DFT results

Within r²SCAN+rVV10, the neutral point defect V_Ga (site 1 of 2) in ordered In₀.₅Ga₀.₅Sb (C222) (36-atom cell, from the pure elements) is found to have a formation energy E_f of 0.50 eV.
Within vdW-DF2, the neutral point defect V_Au in Y₄Rh₃Au (P4/mmm) (32-atom cell, from the pure elements) (remark: doubtful: it includes the strain energy of another functional's geometry) is found to have a formation energy E_f of 1.68 eV.